Task: estimate the r²SCAN+rVV10 result for CoCp(CO)2 adsorbed on bare Co(0001) (coverage 1.19 per nm², intact).
Answer: min d(Co–Co) (adsorbate–substrate) 2.48 angstrom, shortest adsorbate–surface O–Co distance 2.14 angstrom, shortest adsorbate–surface C–Co distance 2.02 angstrom, maximum adsorption-induced Co–C bond length change 0.154 angstrom, maximum adsorption-induced C–O bond length change 0.081 angstrom and largest adsorption-induced change in C-C bond length -0.013 angstrom